Simulation summary

IrSi (Pm-3m) was studied in r2SCAN, where its D(E) averaged from about 0.2 eV below to about 0.2 eV above EF equals 1.092 states/eV per atom and its mean Fermi speed equals 3.461 10⁵ m/s.
Within PBEsol, PdPtP (P-62m) (on the lattice of PdNiP) is found to have a D(E) averaged from about 0.2 eV below to about 0.2 eV above EF of 0.501 states/eV per atom.
Within PBE+D4, CdInTeSe (P4/mmm) (+4.5% uniaxial strain along [110]) is found to have a D(E) averaged from about 0.2 eV below to about 0.2 eV above EF of 0.241 states/eV per atom, a mean Fermi speed of 10.57 10⁵ m/s, a strain energy per atom of 13.81 meV per atom and a longitudinal stress in uniaxial tension (+) or compression (−) of 3.382 GPa.
Pb5Si3C2 (Cm) was studied in PBE, where its D(E) averaged from about 0.2 eV below to about 0.2 eV above EF equals 0.373 states/eV per atom.